Simulation summary

Compound; Symmetry; Method; Remark; Energy of mixing ΔE_mix (reference states: YBiO4 and YTaO4, both in space group I41/amd) [meV per atom]
Y2TaBiO8 (yttrium tantalum bismuth oxide); I-4m2; r2SCAN+rVV10; doubtful: it includes the strain energy of another functional's geometry; 9.377